Q: What does DFT (PBEsol) give for Al2 Ga1 Sb3 [P3m1]?
A: The mean atomic volume is 29.1 A^3/atom.

Q: What does DFT-LDA give for C2 Cu4 F3 N3 [P-62m]?
A: The mean atomic volume is 12.2 A^3/atom.

Q: What does SevenNet-0 (machine-learned potential) give for As2 Nb5 P4 Ta1 [Imm2] (+1% uniaxial strain along [001])?
A: The mean atomic volume is 16.9 A^3/atom.

Q: What does DFT (PBE) give for Hf2SiGe [Pmmm]?
A: The mean atomic volume is 18.4 A^3/atom.

Task: estimate the rVV10 result for As1 Br1 Co2 [P3m1] (at 4 GPa).
Answer: mean atomic volume 18.3 A^3/atom

Q: What does SevenNet-l3i5 (machine-learned potential) give for ordered Ga0.8Al0.2N [I-4m2]?
A: The mean atomic volume is 11.5 A^3/atom.

Task: estimate the SevenNet-0 (machine-learned potential) result for Nb2CoInS2 [Pm] (-1.5% biaxial strain in the (001) plane).
Answer: mean atomic volume 16.4 A^3/atom

Task: estimate the GFN1-xTB (tight binding) result for ordered Ge0.5Si0.5C [P-6m2] (at 4 GPa).
Answer: mean atomic volume 15.1 A^3/atom